First-principles data

Q: What does HSE06 give for CuHgO2 in No. 14?
A: The theoretical least direct gap is 2.63 eV.

Task: estimate the r2SCAN result for Pt4Sb4Zr3 in No. 215.
Answer: density 9.99 g/cm³, energy above competing phases 32 meV/atom and cohesive energy 5.51 eV/atom

Q: What does r2SCAN give for PdSnGe in P3m1?
A: The energy of formation is -0.24 eV/atom.

Task: estimate the PET-OMat, harmonic, on a structure that the potential relaxed and DFT didn't result for FeLa2S4 in No. 119.
Answer: lowest optical phonon at Γ (negative if imaginary) by a learned potential 61 cm⁻¹, highest phonon at Γ without the LO shift by a learned potential 296 cm⁻¹, lowest phonon among the waves that double the cell (negative if imaginary) by a learned potential 33 cm⁻¹, most imaginary phonon (negative, or 0 if there is none) by a learned potential 0 cm⁻¹, top of the phonon spectrum by a learned potential 296 cm⁻¹ and mean phonon frequency by a learned potential 175 cm⁻¹

Q: What does HSE06 give for As4CdGa2Sn in No. 121?
A: The theoretical band gap is 0.63 eV.

Task: estimate the r2SCANh result for Lu2MgTaO5N in P21.
Answer: theoretical least direct gap 3.66 eV, theoretical band gap with spin-orbit coupling 3.54 eV, density 9.65 g/cm³ and energy above competing phases 82 meV/atom

Task: estimate the r2SCAN+rVV10 result for ClPSi3 in No. 12.
Answer: volume 22.0 Å³/atom

Task: estimate the r2SCAN+U result for BaMo2O14P4 in No. 15.
Answer: theoretical band gap 4.24 eV